DFT results

DFT (r2SCAN) run on Ca2TbRuO6 (P2_1/c), (1 1 -3) slab finished: surface formation energy = 1.28 J/m²
DFT (r2SCAN) run on Hf4ZrN6 (Cmcm), (0 0 1) slab finished: surface formation energy = 1.61 J/m²
DFT (r2SCAN) run on Zr2Te3 (R-3), (2-1-16) slab finished: surface formation energy = 0.54 J/m²
r2SCAN+rVV10 run on Rb2TeSe4 (C2/m), (1 1 0) slab finished: surface formation energy = 0.26 J/m²